β-Si3N4(0001) with 6.0 NH2 and 6.0 NH per nm², reaction Al-N-H* + TaCl5 → Al-N-TaCl4* + HCl (next cycle's ligand exchange; following N-H* + AlMe3 → N-AlMe2* + CH4 and then N-AlMe2* + NH3 → N-AlMe(NH2)* + CH4 and then N-AlMe(NH2)* + NH3 → N-Al(NH2)2* + CH4; the grafted Al is bonded to one N and two NH2 of the surface), 1.50 nm² cell
functional: RPBE//r2SCAN+rVV10
remark: not checked against measurements
net energy change from isolated reactants to isolated products: -0.08 eV
reaction energy ΔE at the best site sampled, with reactants and products at infinite separation: -0.62 eV
ΔE (separated reactants → adsorbed products, before desorption): -0.15 eV
energy change on desorption of the product molecule (adsorbed → gas): 0.08 eV

fluorinated monoclinic HfO2(-111), with 18.3 F per nm², ligand transfer F* + SiH4 → H* + SiH3F, which hands H to a top Hf atom (originally bonded to 5 F and 3 O), 1.31 nm² cell
functional: r2SCAN+rVV10
remark: not checked against measurements; the product has a lower form; the starting site has a lower form; the surface is metastable, as it has a lower form
energy of reaction between the separated reactants and the separated products: 1.10 eV
energy of the desorbed gaseous product relative to its adsorbed state: 0.37 eV

otherwise clean AlSb(110), reaction C(CH3)3* → H* + CH2C(CH3)2(g) (β-hydride elimination; the group's β H atom goes to a surface Sb atom that is bonded to its site) at two bonded surface atoms (Al-C(CH3)3 and bare Sb), 1.61 nm² cell
functional: HSE06-D3(BJ)//r2SCAN+rVV10
remark: not checked against measurements
overall reaction energy, products separated: 1.80 eV
reaction energy ΔE before by-product desorption, products adsorbed: 1.34 eV
energy needed to release the adsorbed product into the gas phase: 0.46 eV

elementary step NH3(ads) + O(ads) → NH2(ads) + OH(ads) on D023-ZrAl3(110) (Al termination)
functional: rev-vdW-DF2
remark: not checked against measurements
ΔE_rxn (species adsorbed separately): -0.40 eV